isolated Ge atom on a single MoTe2 layer | HSE06+D3(BJ)//r²SCAN+rVV10 (remark: not checked against measurements; functionals disagree on its spin) | adsorption energy from the free atom (negative if bound) -1.485 eV
clean rutile TiO2(110) slab, ordered monolayer of the phosphonic acid C11H23O3P (R-PO(OH)2 → RPO3H* + H*, R = undec-10-enyl, H* on a surface anion) | r²SCAN+rVV10 on rev-vdW-DF2 geometries (remark: not checked against measurements; sensitive to the slab's thickness; a small difference, which magnifies errors; at one density or more, not every molecule is bonded to the surface; at one density or more, protons moved, so the layer isn't quite the equation's product) | reaction energy per added molecule (on going from 3.49 to 5.23 per nm², negative if favourable) -1.8 eV